Simulation summary

Task: estimate the GLLB-SC result for antifluorite Rb2Te [Fm-3m].
Answer: calculated lowest direct bandgap 5.077 eV

Q: What does PBEsol give for LiYTe2 [R-3m]?
A: The lowest optical-branch frequency at the BZ center (negative for an imaginary mode) is 93.46 1/cm, the average electronic part of the relative permittivity is 9.143, the isotropically averaged linear thermal expansion coefficient (TEC) at 300 K is 21.57 ppm/K, the in-plane (⊥ c) coefficient of linear thermal expansion at 300 K is 18.96 ppm/K, the linear expansion coefficient α$_{∥c}$ at 300 K is 26.81 ppm/K and the Grüneisen parameter at 300 K is 1.602.

Q: What does PBE give for TiMoN [R3m, No. 160]?
A: The calculated E$_{gap}$ is 0.00 eV.

Task: estimate the PBE+D3 result for rutile SnO2 [P42/mnm] (+4.5% biaxial strain in the (001) plane, other dimensions held).
Answer: calculated lowest direct bandgap 0.153 eV
In experiments on unstrained SnO2 (tetragonal, P42/mnm), the band gap is 3.6 eV.